r²SCAN predicts that TiNb₄Tc₅ (P4/mmm) has a titanium electric field gradient (Vzz) of -0.31 ×10²¹ V/m², an electric field gradient asymmetry η at the titanium nucleus of 0.00, a Ti NQCC (absolute value) of 1.86 MHz and a highest zero-field quadrupole resonance frequency of the Ti nuclei of 0.399 MHz.
r2SCAN+rVV10 gives BaAu₂Bi₂ (P2₁/m) a barium electric field gradient (Vzz) of -1.77 ×10²¹ V/m², an electric field gradient asymmetry η at the barium nucleus of 0.83, a Ba NQCC (absolute value) of 10.1 MHz and a highest zero-field quadrupole resonance frequency of the Ba nuclei of 5.60 MHz.